marcasite-type RuP$_2$, (110) surface, outermost layer P, subsurface P and 2 Ru by r2SCAN -> WF 4.87 eV
Fe$_5$B$_6$ (Cmmm), (131) surface, outermost layer B, subsurface Fe$_2$B$_2$ by r2SCAN -> WF 4.98 eV